Simulation summary

Compound  Symmetry  Functional  Remark  ρ₀λ figure of merit in the constant-mean-free-path approximation [×10⁻¹⁶ Ω m²]
L12 LaSn3  Pm-3m  PBEsol  not checked against measurements; the lattice has imaginary phonons at 295 K in one or more functionals  9.30